ordered Ga0.75Al0.25As0.5Sb0.5 (C2), Sn atom occupying a Ga lattice site (site 2 of 2), 1 in 12 / r2SCAN (remark: doubtful) / ΔE_sub 1.32 eV
corundum-type In2O3 (R-3c), As substituting for In, 1 in 12 / HSE06 / ΔE_sub 2.81 eV
Zn4ScCa (F-43m), Ag atom occupying a Zn lattice site, 1 in 16 / r2SCAN-L (remark: doubtful: it includes the strain energy of another functional's geometry) / ΔE_sub 0.24 eV
ordered InGaS1.5Te1.5, P atom occupying a S lattice site (site 1 of 3) in a sheet, 1 in 6 / vdW-DF2 (remark: doubtful: it includes the strain energy of another functional's geometry) / ΔE_sub 1.58 eV
zinc-blende InAs (F-43m), Re substituting for In, 1 in 16 / LDA (remark: doubtful: it includes the strain energy of another functional's geometry) / ΔE_sub 3.01 eV
ordered In0.5Ga0.5Se0.875Te0.125 (Pm), Hg atom occupying an In lattice site (site 1 of 4), 1 in 8 / PET-OMat-S+D3(BJ) (machine-learned potential) / ΔE_sub 0.90 eV
Hg3As2Cl2 (P-1), Br substituting for Cl, 1 in 10 / r2SCAN+D4+SOC (remark: doubtful: it includes the strain energy of another functional's geometry) / ΔE_sub 0.19 eV
Ru5Al6 (C2/m), Ni substituting for Al (13-fold site), 1 in 18 / BEEF-vdW / ΔE_sub 1.84 eV
V5BGe3 (P63/mcm), Al atom occupying a B lattice site, 1 in 4 / r2SCAN / ΔE_sub 2.20 eV
InAuBa2O4 (P4/mmm), Cd atom occupying an In lattice site, 1 in 4 / PET-OMat-S (machine-learned potential) / ΔE_sub 2.12 eV
orthorhombic VCaO3 (Pnma), Sc atom occupying a Ca lattice site, 1 in 8 / HSE06 (remark: doubtful: it includes the strain energy of another functional's geometry) / ΔE_sub -6.45 eV
SrO6Br2 (Cc), S atom occupying an O lattice site (site 6 of 6), 1 in 24 / r2SCAN / ΔE_sub 1.99 eV